Simulation summary

Q: What does BLYP give for Al2CNZr4 [P312] (remark: doubtful: it includes the strain energy of another functional's geometry)?
A: The enthalpy of formation is -1.0 eV/atom.

Q: What does GGA-PBE give for DyFe9Ge4 [I4/mcm]?
A: The enthalpy of formation is -0.2 eV/atom.